a (100)-oriented tetragonal Na₃TaS₄ surface (I-42m, no. 121) (12.3 Å thick film) was studied in HSE, where its computed smallest direct gap equals 2.969 eV.